Simulation summary

According to PBEsol ΔSCF on r2SCAN+rVV10 geometries, a surface Cu atom (bonded to 9 Cu, and to 2 C of the adsorbate; 0.1 Å above the adsorbate-free surface's top heavy atom; one of 2 alike) beside reacted LaCp3 (split into C10H10La (on Cu) and C5H5 (on Cu)) on clean Cu(111) (adsorbed at an areal density of 1.14/nm²) (remark: its lab check passed, but had no case like this; other products may be lower) has a Cu 2p3/2 core-level binding energy relative to EF (calibrated against one experimental peak) of 932.72 eV and a Cu 2p3/2 core-level shift with respect to the substrate line of -0.09 eV.

At the r2SCAN+rVV10//rev-vdW-DF2 level, Cu(CH3NC(CH2)NCH3) adsorbed on Al/Cu-terminated θ-CuAl2(101) (remark: the same calculation in rev-vdW-DF2 missed its lab check) shows an E_form using solid Cu and CH₄, NH₃ and H₂ gases as references of 4.16 eV.

According to r2SCAN+rVV10, one Ga atom on free-standing monolayer 1H-WS2 with a vacancy of one W and three of its S neighbours (cut from the upper face) (where it lands from above) has a d_min(Ga–S) of 2.83 Å.

At the rev-vdW-DF2 level, SiH(CH₃)₃* dissociation into SiH(CH₃)₂* and CH₃* on O-precovered Ru(0001) (9.8 O/nm²) (lateral cell area: 1.02 nm²) (remark: the barrier may be too high, as the path starts above the reactants' lowest state; the layer rearranges into a higher form than its reference, and a lower one may exist; DFT didn't follow the whole path) shows a Si-C bond length in the transition state (breaking bond) of 2.14 Å, an abs(ν_imag) at the TS, rigid slab of 58 cm-1, a transition-state net Bader charge of the adsorbate of 0.33 e and a ZPE correction to the forward barrier of 0.01 eV.

At the r2SCAN+rVV10 level, the P21/c monoclinic phase of Hf₀.₅Zr₀.₅O₂ with N dopants at 3.12% of anion sites and charge-neutralizing O vacancies at 1.56% of sites (εxx = εyy = -2% referred to the polar phase's (111) plane, this phase's own lowest-energy orientation, one SQS realization, Hf₁₆Zr₁₆O₆₁N₂) (remark: the monoclinic phase is strongly distorted) shows a density of 7.988 g/cm3 and an effective polar phonon wavenumber of 318 cm-1.

At the PBEsol on r2SCAN geometries level, La on Mo's site (0.6 Å outside the electrode's outer plane; nearest its centre are La at 0.0 Å, O at 2.3 Å and O at 2.4 Å) in a stack of amorphous Al2O3 between Mo(110) electrodes with 6.2 more O per nm² (remark: atoms' shifts narrowly missed their lab check; one small model of the interface; the stack has a lower, rebuilt form) shows a change in initial-state O 1s binding energy caused by the defect at one atom 2.3 Å from its centre of -0.35 eV, a change in initial-state O 1s binding energy caused by the defect at one atom 2.4 Å from its centre of -0.08 eV, a change in initial-state O 1s binding energy caused by the defect at one atom 2.5 Å from its centre of -0.13 eV, a change in initial-state Mo 3d binding energy caused by the defect at one atom 2.8 Å from its centre of -0.16 eV, a defect-induced Mo 3d core-level binding energy shift (initial-state approximation, single atom at 3.0 Å from the defect centre, lower-valued of 2 groups there) of -0.29 eV and a defect-induced Mo 3d BE shift without final-state effects (one atom 3.0 Å from the defect center, higher signed value of the 2 site types there) of -0.13 eV.

At the HSE06 on r2SCAN geometries level, anatase TiO2 (I41/amd) with H on 3.12% of the O sites (1.8×10²¹ cm⁻³) (periodic array of neutral dopants, at the undoped r2SCAN lattice, no spin-orbit coupling) (remark: not checked against measurements) shows an energy shift upon doping of the lowest component of the split valence band maximum of -0.145 eV, a spectral weight w of the lowest-lying state split from the VB edge of 7 %, an energy shift upon doping of the second-lowest component of the split valence band maximum of -0.088 eV and a spectral weight w of the second-lowest-lying state split from the VB edge of 78 %.

At the HSE06 level, Si on C's site next to a vacancy of C in C in Fd-3m (net spin 1 μB at charge +1 and 2 μB at charge 0) (remark: such barriers missed their lab check, and real ones can be far lower) shows a Marcus barrier for hole capture in charge state 0 of 0.00 eV.

According to PBEsol (partly with r2SCAN force constants) + T-matrix and Boltzmann transport, H on Sb's site in AlSb in F-43m (neutral, H relaxed off the site, like an interstitial beside a vacancy, 1e20 defects/cm³) (remark: the same calculation in r2SCAN missed its lab check; rough, as an atom is too loosely held to be harmonic) has a κL (300 K, defect mass perturbation only) of 25.6 W/mK and a phonon thermal conductivity at 300 K with defect-induced force-constant changes but no mass difference of 7.42 W/mK.

At the r2SCAN with half a core hole level, an O atom (neighbours In at 2.06 Å (which has 6 O), In at 2.10 Å (5 O), In at 2.15 Å (6 O)) in a-InZnO (In:Zn = 2:1) (melt-quench model no. 1, without defects, 1 eV smearing, energy calibration from the experimental ZnO peak position) (remark: such values missed their lab check; a learned potential made the glass) shows an oxygen K-edge photoabsorption onset (defined by σ reaching 0.25 Mb) of 530.88 eV, a centre of gravity of the oxygen K-edge X-ray absorption spectrum over 528–548 eV of 538.29 eV, an O K-edge XAS peak position (1st of 3 peaks) of 533.0 eV, an O K-edge XAS peak position (peak 2 of 3) of 536.8 eV and a hν at O K-edge XAS peak 3 of 3 of 539.4 eV.

According to PBEsol (partly with r2SCAN force constants) + T-matrix and Boltzmann transport, a Pb substitutional on Zn in ZnInGaO₄ (indium gallium zinc oxide) in R3m, #160 (modeled as ordered, 1 x 10^20 defects per cm^3 of charge +2, ignoring phonon scattering by free carriers, mean over all directions) (remark: the same calculation in r2SCAN missed its lab check on dopants that give free carriers; the defect's scattering is probably a little low; the real, disordered material conducts heat much less well) has a thermal conductivity (lattice part, 200 K) of 24.1 W/mK, a thermal conductivity (lattice part, 400 K) of 11.9 W/mK and a thermal conductivity (lattice part, 600 K) of 8.09 W/mK.

At the RPBE//r2SCAN+rVV10 level, the reaction HBr(g) → Br(surface) + 1/2 H2(g) on clean (2×2) adatom-reconstructed Si(111) surface, with rest atoms, after uptake of 1.3 Br atoms/nm² (A = 1.53 nm² per surface cell) (remark: r2SCAN+rVV10 missed its lab check on metals) shows a ΔEr averaged over coverage from 0 to this value of -1.42 eV.

According to rev-vdW-DF2, a bilayer of α-In2Se3-type In2S3 (fourfold side up) on α-In2Se3-type In2S3 (fourfold side down) sliding from AbBcA BaCcB to AbBcA CbAaC stacking (at -2% biaxial strain, sites lettered from the bottom, anions in capitals) (remark: not checked against measurements; a layer's own planes slip at some shifts, so it may keep its form only by symmetry) has a FK-model line energy of a shear stacking boundary of 0.674 eV/nm, a tensile domain wall energy (Frenkel-Kontorova model) of 1.253 eV/nm and a domain wall (DW) width (tensile type, Frenkel-Kontorova estimate) of 6.49 nm.

At the PBEsol ΔSCF on r2SCAN+rVV10 geometries level, a Cl atom (bonded to Ga of the surface) of reacted HCl (split into Cl (on Ga) and H (on N)) on clean GaN(101̄0) slab (adsorbed at an areal density of 1.01/nm²) (remark: not checked against measurements; other products may be lower) shows a ΔBE(Cl 2p3/2) vs. Cl bonded to H in HCl(g) of -3.98 eV.

According to r2SCAN, interstitial O near the interface of SiO2 on Si(111) (6.2 Å into the amorphous SiO2 from interface 1, bonded to 2 Si at charge 0, bonded to 2 Si at charge -2, Fermi level at the VBM of Si, against O2 molecules) (remark: one site in one model; the defect moves or rebonds away from this site; not checked against measurements) has an E^f (q = 0) of 1.56 eV.

According to BEEF-vdW on rescaled rev-vdW-DF2 geometries, inward C diffusion at stepped Rh(211) (carbon coverage 1.4 nm⁻², from the most favorable site on the surface to the most favorable one at most 2.15 Å beneath it) (remark: the same calculation in rev-vdW-DF2 missed its lab check) has an overall classical barrier height (ZPE excluded) of 1.38 eV.